Simulation summary

monoclinic hafnium oxide, strontium–sulfur defect pair (Sr_Hf–S_O), charge -1, spin 1/2, on the O site with 3 Hf at a mean 2.08 Å, about C1 symmetry, nucleus: O with 3 Hf at 2.07 to 2.20 Å and 1 Sr at 2.42 Å, 3.02 Å from the atom with the most spin
functional: DD-PBE0 on HSE06 geometries
remark: this charge is never the stable one
isotropic ¹⁷O hyperfine coupling a: -8.61 MHz
axial ¹⁷O hyperfine coupling b (A∥ = a + 2b): -4.08 MHz
quadrupole coupling eQVzz/h of ¹⁷O: 0.94 MHz
net spin on the atom (in its Voronoi cell): 0.028 electrons